Calculated properties

According to r2SCAN+rVV10, a neutral S vacancy (site 1 of 2) in Ge4STe3 (Cm) (32-atom cell, from the pure elements) has a formation energy of 2.05 eV. At the DFT (r2SCAN) level, a neutral Sb-on-Hf antisite in HfZrCSb (P63mc) (32-atom cell, from the pure elements) shows a formation energy of 5.13 eV. At the r2SCAN+D3(BJ)-ATM+SOC level, a neutral Ga interstitial (Gaᵢ) in orthorhombic Ga₂Zn₆Mg (Immm, orthorhombic) (27-atom cell, chemical potentials of the pure elements) (remark: doubtful: it includes the strain energy of another functional's geometry) shows a formation energy of 0.12 eV. At the GAM level, a neutral S vacancy defect (Vac_S) (next to 1 Ga and 2 In) in monoclinic ordered In₀.₅Ga₀.₅S₀.₅Te₀.₅ (Pm, monoclinic) (32-atom cell, chemical potentials of the pure elements) (remark: doubtful: it includes the strain energy of another functional's geometry) shows a formation energy of 1.67 eV.